At the r²SCAN+rVV10 level, an isolated Al adatom on strained Cu(100) (in-plane ε$_{xx}$ = ε$_{yy}$ = −3%) shows a nearest-neighbour distance to Cu at the preferred adsorption site of 2.42 Å, an elevation above the unadsorbed surface's outermost atom at the energetically lowest site of 1.69 Å, a net Bader charge at the lowest-energy adsorption site of 1.00 e and an abs(μ$_{spin}$) on the adatom (Hirshfeld, lowest site) of 0.00 μB.
According to r²SCAN+rVV10, a single Ru adatom on one layer of pseudomorphic Cu on Pt(111) (remark: the adatom is metastable, as it's lower once it enters or rearranges the surface; it's partly embedded in the top layer; functionals disagree on its spin; the added element's arrangement is assumed) has a nearest-neighbour distance to Cu at the preferred adsorption site of 2.37 Å, an elevation above the unadsorbed surface's outermost atom at the energetically lowest site of 0.87 Å, a net Bader charge at the lowest-energy adsorption site of 0.13 e and an abs(μ$_{spin}$) on the adatom (Hirshfeld, lowest site) of 2.39 μB.